DFT results

Sc3CuO [Pm-3m] / r²SCAN / volume: 16 Å^3/atom